Simulation summary

Cu (fcc) sigma-3 (112)[1-10] symmetric tilt grain boundary containing C, area per solute atom of 0.63 nm²
functional: RPBE
remark: the same calculation in r2SCAN missed its lab check
min E_seg vs. interstitial solute in bulk Cu (E_seg < 0: segregation favored): -0.40 eV

AlN(0001) with 3/4 ML NH2 and 1/4 ML NH3 on the top-layer Al atoms, reaction AcOH → C2H3O2* + H* (AcOH = acetic acid), 1.00 nm² supercell
functional: r2SCAN+rVV10
remark: not checked against measurements; the polar slab has an unscreened field
ΔE_rxn (separated reactants → adsorbed products): -0.86 eV